Computed values

## a-SiO2 with a surface OH coverage of 4.1 per nm², tetrakis(ethylmethylamido)hafnium adsorbed on a full inhibitor layer of acetic acid (bound by AcOH + OH* → C2H3O2* + H2O; 3.4 per nm²), less one molecule per cell,, 1.45 nm² cell
r2SCAN+rVV10 results
remark: not checked against measurements; one patch of a glass that a learned potential made; the slab has a lower form
energy of molecular adsorption, with negative values meaning bound: -0.97 eV

## bare W(110), tetrakis(dimethylamido)molybdenum adsorbed on a full inhibitor layer of acetylacetone (enol) (bound by Hacac → C5H7O2* + ½ H2; 2.7 per nm²), 1.48 nm² cell
optB88-vdW//r2SCAN+rVV10 results
remark: not checked against measurements
energy of molecular adsorption, with negative values meaning bound: -0.89 eV

## NH2/NH-terminated amorphous Si3N4 (4.3 NH2/nm², 4.3 NH/nm²), (cyclopentadienyl)tris(dimethylamido)hafnium adsorbed on a full inhibitor layer of methanesulfonic acid (bound by MeSO3H + NH2* → CH3SO3* + NH3; 3.4 per nm²), 1.16 nm² cell
ωB97M-V//r2SCAN+rVV10 results
remark: not checked against measurements; one patch of a glass that a learned potential made; the slab has a lower form
energy of molecular adsorption, with negative values meaning bound: -0.92 eV

## clean (0001) facet of Ru, (1-ethyl-1,4-cyclohexadiene)(ethylbenzene)ruthenium adsorbed on a full inhibitor layer of aniline (bound by aniline → C6H6N* + ½ H2; 1.9 per nm²), 1.57 nm² cell
optB88-vdW//r2SCAN+rVV10 results
remark: not checked against measurements
energy of molecular adsorption, with negative values meaning bound: -1.25 eV

## clean TiN(100) surface, tricarbonyl(trimethylenemethane)ruthenium adsorbed on a full inhibitor layer of thiophene (bound by thiophene → C4H3S* + ½ H2; 3.9 per nm²), less one molecule per cell,, 1.78 nm² cell
rev-vdW-DF2//r2SCAN+rVV10 results
remark: not checked against measurements
energy of molecular adsorption, with negative values meaning bound: -0.95 eV